When ZrIrCo$_{4}$ (F$\bar{4}$3m) is calculated with DFT-LDA, the magnetic moment is 0.92 Bohr magnetons per atom.